{"formula": "In6PAs2Sb3", "sg": "P3m1", "case": "Ge substituting for As (site 2 of 2), 1 in 6", "xc": "PET-MAD-S 1.6 (machine-learned potential)", "ΔE_sub [eV]": 1.14}
{"formula": "monoclinic Sr2CoZnO2Se2", "sg": "Cm", "case": "F-for-O substitution (next to 1 Zn), 1 out of 8", "xc": "r2SCAN meta-GGA", "ΔE_sub [eV]": -0.48}
{"formula": "hexagonal YGaO3", "sg": "P63cm", "case": "Hf substituting for Y (site 1 of 2), 1 in 6", "xc": "r2SCAN meta-GGA", "ΔE_sub [eV]": 1.46}
{"formula": "B11 TiAu", "sg": "P4/nmm", "case": "Mo substituting for Ti, 1 in 16", "xc": "r2SCAN meta-GGA", "ΔE_sub [eV]": 1.34}
{"formula": "ZrTa5Al2C4", "sg": "P-3m1", "case": "V substituting for Ta (site 3 of 3), 1 in 20", "xc": "HSE06 hybrid DFT", "ΔE_sub [eV]": 0.90}
{"formula": "triclinic In3P2As", "sg": "P1", "case": "Si-for-P substitution (site 1 of 3), 1 out of 12", "xc": "optB88-vdW", "remark": "doubtful: it includes the strain energy of another functional's geometry", "ΔE_sub [eV]": 1.45}
{"formula": "tetragonal YMn2B2", "sg": "I4/mmm", "case": "Al-for-B substitution, 1 out of 10", "xc": "r2SCAN meta-GGA", "ΔE_sub [eV]": 1.19}
{"formula": "wurtzite InAs", "sg": "P63mc", "case": "Li substituting for In, 1 in 18", "xc": "PET-OMat-S (machine-learned potential)", "ΔE_sub [eV]": 0.71}
{"formula": "tetragonal Ti2MoBi", "sg": "P4/mmm", "case": "Ta-for-Ti substitution, 1 out of 16", "xc": "optB88-vdW", "remark": "doubtful: it includes the strain energy of another functional's geometry", "ΔE_sub [eV]": 0.79}
{"formula": "triclinic Cd5Zn2S7", "sg": "P1", "case": "Hg-for-Cd substitution (site 5 of 5), 1 out of 10", "xc": "PET-OMat-S (machine-learned potential)", "ΔE_sub [eV]": 1.06}
{"formula": "tetragonal Nb4Mo5", "sg": "I4/mmm", "case": "vanadium-for-Nb substitution, 1 out of 12", "xc": "r2SCAN+rVV10+SOC", "remark": "doubtful: it includes the strain energy of another functional's geometry", "ΔE_sub [eV]": 0.14}
{"formula": "monoclinic LaAuS2", "sg": "Pc", "case": "Se-for-S substitution (next to 2 Au), 1 out of 16", "xc": "HSE06 hybrid DFT", "ΔE_sub [eV]": 0.26}
{"formula": "tetragonal HfZr4Zn5", "sg": "P4/mmm", "case": "Ti-for-Hf substitution, 1 out of 4", "xc": "vdW-DF2", "remark": "doubtful: it includes the strain energy of another functional's geometry", "ΔE_sub [eV]": 0.06}
{"formula": "TaCr2", "sg": "Fd-3m", "case": "Cd substituting for Cr, 1 in 16", "xc": "r2SCAN meta-GGA", "ΔE_sub [eV]": 2.03}
{"formula": "Ga4Al4NP7", "sg": "P1", "case": "Zn substituting for Ga (site 1 of 4), 1 in 8", "xc": "HSE06 hybrid DFT", "ΔE_sub [eV]": 1.40}
{"formula": "Hf3Zr3CN3", "sg": "P1", "case": "Ta substituting for Zr (next to 2 C and 4 N), 1 in 9", "xc": "HSE06 hybrid DFT", "remark": "doubtful: it includes the strain energy of another functional's geometry", "ΔE_sub [eV]": 1.20}